Calculated properties

Formula; System; Method; Remark; Result
freestanding HfO2 membrane with (111) faces and 4 cation layers, derived from the polar oIII polymorph (Pca2_1); polar axis c, with 1 × (OH⁻ added on the positive face and H⁺ added on the negative face) per 45 Å² cell; r2SCAN+rVV10; not checked against measurements; "mean bond distance to the cations for 2-coordinate OH on the negatively polarised face 2.19 Å; Bader charge averaged over OH species bonded to 2 cations at the surface with negative bound charge -0.70 e"
hydroxylated m-ZrO2(-111), bridging OH coverage 4.5 nm⁻²; HfI4 adsorbed, 1.33 nm² cell, gas at 10 Pa; transition-state theory on HSE06-D3(BJ)//r2SCAN+rVV10; "not checked against measurements; includes a rearrangement of the surface"; log10 of the equilibrium site occupancy (fraction of sites) by the intact molecule at 250 °C, neglecting reactions 0.0
dimerized Si(100) (2×1) fully covered by NH2/H pairs, one per dimer, with the NH2 groups in line along one side of the row; "O atom (bonded to Mo; one of 2 alike) of intact adsorbed MoO2Cl2, coverage 0.85 per nm²"; r2SCAN ΔSCF on r2SCAN+rVV10 geometries; "not checked against measurements; at best metastable, as a reacted form is lower; less sure, as electrons probably drifted into a level that the hole pulls down"; "O 1s binding energy minus that of O bonded to Mo in gaseous MoO2Cl2 -3.62 eV; final-state relaxation contribution to the O 1s chemical shift from oxygen bonded to molybdenum in the free MoO2Cl2 molecule -1.81 eV"
β-Si3N4; hydrogen–aluminum defect pair (H_i–Al_Si), charge 0, C1 symmetry, local vibrational mode: the 4th highest of 5, mostly of atoms other than the defect's H, in a phonon gap; r²SCAN; its lab check passed, but had no case like this; "harmonic vibrational frequency 819 cm^-1; harmonic vibrational frequency of the deuterated defect (H → D) 796 cm^-1; harmonic LVM frequency for ¹⁵N instead of ¹⁴N at one nitrogen located 1.06 Å from the defect hydrogen 801 cm^-1"
epitaxial Ru strained to the in-plane lattice of V(100); -; RPBE; "the same calculation in r2SCAN+rVV10 missed its lab check on wetting; the slab's magnetism may be an artefact"; "energy per atom to add ML 1, referenced to strain-free bulk metal (negative if wetting) -0.76 eV; film growth energy per atom for monolayer 2, referenced to the relaxed bulk metal 1.01 eV; film growth energy per atom for monolayer 3, referenced to the relaxed bulk metal 0.19 eV; formation energy of the first monolayer per unit area, from the bulk metal and the bare substrate -1.33 J m-2; adsorption energy per atom of the first monolayer, free-atom reference (positive = exothermic) 6.73 eV; energy change per atom on swapping the first monolayer with the substrate's outermost layer 0.05 eV"
HCl-treated amorphous InGaZnO4 (bare before treatment, 1.7 HCl/nm² adsorbed); 1.16 nm² cell; r2SCAN+rVV10; "a rebuilt layer, which a real surface needn't reach; one patch of a glass that a learned potential made"; "mean QTAIM (Bader) atomic charge in the starting surface, surface Zn subsequently bonded to 1 added Cl 1.28 e; avg. Bader partial charge, surface Zn carrying 1 added Cl, after modification 1.30 e; d_bb(Zn–O), mean over intact back bonds, before modification, surface Zn bonded to 1 added Cl 1.903 Å; mean bond distance from surface Zn carrying 1 added Cl to its back-bonded O neighbors, intact bonds, after modification 1.965 Å"
0.5 ML O(3-fold hollow)/Mo(110)-(2×1); "C atom (in C2H6N; bonded to 3 H and N; one of 2 alike) of the adsorbed product of the step Ti(NMe2)4 → Ti(NMe2)3* + NMe2*, coverage 0.89 per nm²"; PBEsol ΔSCF on r2SCAN+rVV10 geometries; "its lab check passed, but had no case like this; the product may have lower forms"; Fermi-referenced C 1s XPS binding energy calibrated to a single measured peak 285.18 eV
clean Ru(0001) surface; acetylacetone (enol) adsorbed, 1.01 nm² cell, gas at 10 Pa; transition-state theory on optB88-vdW//r2SCAN+rVV10; not checked against measurements; log10 of the equilibrium site occupancy (fraction of sites) by the intact molecule at 250 °C, neglecting reactions -0.8
amorphous In-Ga mixed oxide with a molar In-to-Ga ratio of 1:2; Ga atom (bonded to 4 O at 1.85 to 1.86 Å), defect-free, quenched sample 1; r2SCAN with semicore states; "such values missed their lab check; a learned potential made the glass; the sign means little, as η is near 1"; gallium-71 quadrupolar coupling C_Q -15.0 MHz
OH-terminated amorphous SiO2 (4.1 OH nm⁻²); "reaction O-H* + MoCl5 → O-MoCl4* + HCl at a full inhibitor layer of pinacolborane (bound by HBpin + H* → BC6H12O2* + H2; 2.8 per nm²), 1.45 nm² cell, gas at 10 Pa"; transition-state theory on rev-vdW-DF2//r2SCAN+rVV10; "not checked against measurements; one patch of a glass that a learned potential made; the reference layer relaxed to a lower form; the slab has a lower form; with estimated vibrations"; log10 of the rate constant from the adsorbed state in s⁻¹ at 400 °C -6.4
gaseous Se(OMe)2; name: dimethoxoselenium; r2SCAN-D4//ωB97X-D3(BJ); not checked against measurements; "IP_vert 8.48 eV; adiabatic ionization energy 8.03 eV; adiabatic electron affinity (EA_a) 1.01 eV; anion vertical electron detachment energy (VEDE) 2.46 eV"
an extra Zn atom in densified amorphous SiO2; charge 0, mean over cells; DD-PBE0 on r2SCAN geometries; "not checked against measurements; the glass is a bond-switching model"; barrier to diffuse 10 Å from its lowest-energy site 1.90 eV
clean (100)-oriented TiN surface; "reaction [C2F3O2]* + MoCl5 → Cl* + [C2F3O2]MoCl4* at a full inhibitor layer of CF3COOH (bound by CF3COOH → C2O2F3* + ½ H2; 5.6 per nm²), 1.78 nm² cell, gas at 10 Pa"; transition-state theory on r2SCAN+rVV10; "not checked against measurements; from a constrained structure, not a true saddle; the final products' energy is unknown; with estimated vibrations"; "log10 of the net rate per site in s⁻¹ at 250 °C, ignoring competing reactions -35.0; log10 of the net rate per site in s⁻¹ at 400 °C, ignoring competing reactions -27.7; log10 of the net rate per site in s⁻¹ at 550 °C, ignoring competing reactions -23.0"
threefold-coordinated C atom with one dangling bond and three Si neighbours, near the interface between SiO2 and 4H-SiC(11-20); 0.8 Å into the 4H-SiC from interface 1, total charge 0, reaction: C• + H2 → C-H + H; r2SCAN+rVV10 + transition-state theory with a kT/h prefactor; "one path at one site in one model; the same calculation in HSE06 missed its lab check"; "log₁₀ of the forward reaction rate (s⁻¹) including zero-point energy at 125 °C 10.1; log₁₀ of the forward reaction rate (s⁻¹) including zero-point energy at 400 °C 11.5; log10 of the reverse-reaction rate per second with zero-point vibrational energy correction, 125 °C 9.1; log10 of the reverse-reaction rate per second with zero-point vibrational energy correction, 400 °C 10.9"
Ge(100)-(2×1), with one H on each dimer atom; reaction Ge-H* + Ge2H6 → Ge-GeH3* + GeH4, 1.28 nm² cell, gas at 10 Pa; transition-state theory on optB88-vdW//r2SCAN+rVV10; "r2SCAN+rVV10 missed its lab check on sticking probabilities; a lower path may exist; with estimated vibrations"; "log10 of the net rate per site in s⁻¹ at 150 °C, ignoring competing reactions -16.8; log10 of the net rate per site in s⁻¹ at 250 °C, ignoring competing reactions -13.5; log10 of the net rate per site in s⁻¹ at 350 °C, ignoring competing reactions -11.2; log10 of the net rate per site in s⁻¹ at 450 °C, ignoring competing reactions -9.6"
Hf0.5Zr0.5O2 in the polar orthorhombic Pca2_1 structure with Y replacing 6.25% and Ga replacing 6.25% of the cations, charge-balanced by vacancies on 3.12% of the O sites; stress-free, one quasi-random Hf14Zr14Y2Ga2O62 cell, single domain, axis 1 the long one and 3 along the polarization as counted from fluorite; r2SCAN+rVV10; not checked against measurements; "elastic tensor component C44 75 GPa; elastic tensor component C55 64 GPa; elastic tensor component C66 99 GPa"